Simulation summary

According to r2SCAN meta-GGA, Li7B2 (P-6m2) has a bulk elastic modulus of 24 GPa.